Simulation summary

Task: estimate the r²SCAN result for Zr substituting for Al at the Σ5 (210)[001] symmetric tilt grain boundary in CsCl-type NiAl (substituting for Al 2.1 Å from the boundary plane, one solute atom per 0.73 nm²) (remark: not checked against measurements).
Answer: segregation energy E_seg (zero: solute substituting in bulk NiAl, negative: bound) -0.53 eV